DFT results

WMoN2 (R3), +2.4% biaxial strain in the (11-20) plane by r²SCAN => DOS near E_F (about ±0.4 eV) 0.467 states/eV per atom
monoclinic Pb₂Se₂VO₈Cl (P2₁, no. 4) by r²SCAN => d_min(O–first shell) 1.636 Å, distance from O to its farthest first-shell neighbor 1.972 Å
rutile TiO2 (P42/mnm), -0.75% uniaxial strain along [001] by r²SCAN (remark: doubtful: it includes the strain energy of another functional's geometry) => energy difference ΔE with respect to the unstrained lattice 1.732 meV atom⁻¹
monoclinic Al₄NPAs₂ (Cm, no. 8), +1.5% biaxial strain in the (001) plane by PBEsol => energy difference ΔE with respect to the unstrained lattice 3.647 meV atom⁻¹, mean in-plane stress σ_∥ (positive = tensile) 2.061 GPa
rhombohedral Bi₂RuFeO₆ (R3, no. 146), +3% biaxial strain in the (0001) plane by PBEsol => cell parameter a 5.787 Å, unit cell dimension c 12.65 Å, volumetric mass density 9.111 g/cm³, average nearest-neighbour interatomic distance 2.100 Å, d_min(Ru–first shell) 2.040 Å, distance from Ru to its farthest first-shell neighbor 2.041 Å
monoclinic In₄GaAs₂Sb₃ (Cm, no. 8) by PET-OMat-S+D3(BJ) (machine-learned potential) => Debye temperature from elastic constants 212.0 K
orthorhombic CuCo₃ (Cmmm, no. 65) by MACE-MPA-0 (machine-learned potential) => ΔH_f 0.12 eV atom⁻¹
L12 PdFe₃, spins ferromagnetic by LDA (remark: doubtful: it includes the strain energy of another functional's geometry) => ΔH_f 0.18 eV atom⁻¹
HfRuCrN3 (I4mm) by LDA => DOS near E_F (about ±0.2 eV) 0.521 states/eV per atom, electron spin polarization in an energy window around E_F 55.90 %, maximum atom-resolved spin moment 2.525 μB
monoclinic Li₂Na₃Ag₃Se₄ (Cm, no. 8) by MACE-MPA-0 (machine-learned potential) => frequency of the lowest Γ-point optical mode (negative values denote imaginary frequencies) 26.51 1/cm
AlB3N3P (Pmm2) by PBE+D3(BJ) (remark: doubtful) => average electron effective mass 0.57 m₀
antiperovskite Cr₃GaN (Pm3̄m, no. 221) by PBEsol => ΔH_f -0.37 eV atom⁻¹